DFT results

rev-vdW-DF2//r2SCAN+rVV10 run on solid SrF2 (space group Fm-3m), etch reaction SrF2(s) + CF3COOH(g) → SrF(CF3COO)(g) + HF(g) (remark: only r2SCAN+rVV10 has a lab check's verdict) finished: overall reaction energy per atom removed = 3.68 eV